First-principles data

NiV₂S₆ (C2/m, No. 12) was studied in PBEsol+DMFT, where its maximum dynamically screened moment of a d shell in the paramagnetic state equals 0.434 μ_B, its maximum equal-time d-shell moment equals 1.828 μ_B and its ratio of the quasiparticle effective mass to the band mass equals 1.373. Within LDA, PbHg₂S₃ (Cc, No. 9) is found to have a CBM effective mass of 0.24 m_e.